Computed values

[r²SCAN] Ti2Si in #166: density of states within about 0.2 eV of the Fermi energy = 0.487 states/eV per atom, average Fermi velocity = 2.276 10⁵ m/s
[PBEsol] MoAs in I41md, on the lattice of NbAs: density of states within about 0.2 eV of the Fermi energy = 0.775 states/eV per atom, average Fermi velocity = 3.245 10⁵ m/s, Hill shear modulus = 75.36 GPa, modulus of elasticity (Hill average) = 191.9 GPa, elastic stiffness c11 = 232.7 GPa, elastic stiffness c12 = 111.4 GPa
[LDA] ZrW2VSi4 in #25, under 4 GPa pressure: density of states within about 0.2 eV of the Fermi energy = 0.522 states/eV per atom
[r²SCAN] Ag2Cu2Al3 in #107, +1% biaxial (001) strain at constant perpendicular cell length: density of states within about 0.2 eV of the Fermi energy = 0.199 states/eV per atom, strain energy E_s = 2.090 meV atom⁻¹, average in-plane stress (σ_xx + σ_yy)/2 (tensile > 0) = 2.333 GPa